| crystal | symmetry | case | method | remark | result |
|---|---|---|---|---|---|
| F-43m Li2AgSb(110) on R-3m CuRhO2(10-14) | - | - | r2SCAN+rVV10 | - | work of separation 1.96 J m⁻² |
| CdI2-type nickel dioxide | - | - | r2SCAN+U+rVV10 and r2SCAN+U | - | m* (hole polaron) 3.1 m0 |
| TaRhIrPd | Pmmm | 193Ir Mössbauer spectrum | r2SCAN | - | ΔEQ(Ir) 1.37 mm/s; Ir-site Vzz 8.00 ×10²¹ V/m²; η of the EFG at Ir 0.84 |
| Pd5Ti3 | P4/mmm | neutral Ti monovacancy (V(Ti)), 2h site at (0.5, 0.5, 0.36), Ti-rich conditions | r2SCAN | ends as Pd on Ti's site beside a vacancy of Pd | ΔM_tot 0.0 Bohr magnetons |
| In0.0625Ga0.9375P0.3125Sb0.6875/Hg0.1875Zn0.8125Se0.625Te0.375 on InP(110) | - | - | HSE06 + SOC | - | theoretical Eg(first layer) 0.891 eV |
| tetragonal PbTiO3 | P4mm | Ti on Pb's site, in the growth that favours it most | r2SCAN with HSE06 band edges | further charges may be stable | E_form at the VBM (q = +2) -1.55 eV; E_form at the VBM (q = +1) 0.28 eV |
| Zn2Pt2Hf | Fddd | - | r2SCAN | - | Pt-site Vzz -6.61 ×10²¹ V/m²; η of the EFG at Pt 0.10 |
| Ni6Ba8N7 | C2/c | - | r2SCAN shifted to the HSE06 gap | - | optical absorption coefficient for vertical transitions at a wavelength of 589 nm 31 per μm |
| SnHgSe | R3m | - | r2SCAN+rVV10 | - | Hg-site Vzz -3.90 ×10²¹ V/m²; η of the EFG at Hg 0.00; magnitude of the Hg quadrupole coupling constant 36.5 MHz; position of the highest-frequency peak in the mercury NQR spectrum 18.2 MHz |
| Sc4MgC2Se | P-6m2 | - | r2SCAN | - | plasma energy 1.36 eV; rms electron group velocity at EF 2.28 ×10⁵ m/s; interconnect figure of merit ρλ 70.2 ×10⁻¹⁶ Ω m²; lowest plasma frequency ωp 0.32 eV; highest plasma frequency ωp in any direction 1.64 eV; resistivity × MFP along the best axis 48.1 ×10⁻¹⁶ Ω m² |
| 10H-ZnS | P63mc | holes | r2SCAN + SOC | - | absolute Seebeck coefficient S(T = 900 K) at doping level N = 1e+21 cm⁻³ 156 uV/K |
| VMgCuO4 | Cmcm | Fe dopant on a Mg site (Fe(Mg)), at the defect's most favorable μ limit | r2SCAN with HSE06 band edges | - | midgap formation energy 0.55 eV |
| BeS (beryllium sulfide) | P63mc | - | r2SCAN | - | refractive index n⊥ for polarisation normal to c 2.224; index of refraction for c-polarized light 2.228 |
| AgBaF6 | R-3m | - | HSE06 | - | theoretical band gap 0.9 eV |
| CaBr2·6H2O | P321 | - | r2SCAN+rVV10 | - | root-mean-square displacement of bromine along the c axis at 298 K 0.147 angstrom; √⟨u_⊥c²⟩ of Br at 298 K 0.142 angstrom |
| Al2Ir2NiFeTi2 | P-4m2 | - | r2SCAN | - | single-crystal elastic constant C66 32.0 GPa |